Computed values

According to HISS, ordered Sn$_{0.5}$Si$_{0.5}$C in Cm has a ΔE$_{mix}$ vs. Imm2 SiC and Imm2 SnC of 83.47 meV/atom.